compound, space group, functional, result
orthorhombic Ba10RuO11, "Immm, No. 71", r²SCAN, D_calc 6.14 g/cm3; energy above the convex hull of competing phases 25 meV atom⁻¹; cohesive energy Ec 5.23 eV atom⁻¹
hexagonal YAu3Zn2, "P6_3/mmc, No. 194", r²SCAN, D_calc 12.12 g/cm3; energy above the convex hull of competing phases 10 meV atom⁻¹; cohesive energy Ec 3.46 eV atom⁻¹; electronic DOS g(EF) 0.32 per eV per atom